Within hybrid DFT (HSE06), orthorhombic AgGaSeS (space group I2_12_12_1) is found to have an E_form of -0.61 eV atom⁻¹.